Calculated properties

According to RPBE ΔSCF on r2SCAN+rVV10 geometries, a surface Cu atom (bonded to 8 Cu, and to Cl of the adsorbate; level with the adsorbate-free surface's top heavy atom; one of 4 alike) beside reacted MoO2Cl2 (split into ClMoO2 (on Cu) and Cl (on Cu)) on bare Cu(100) (coverage 0.99 per nm²) (remark: its lab check passed, but had no case like this; other products may be lower) has a Cu 2p3/2 binding energy (referenced to the Fermi level, calibrated to one measured line) of 932.54 eV and a copper 2p3/2 core-electron binding energy shift (ΔCEBE) from the same level in the substrate of -0.27 eV.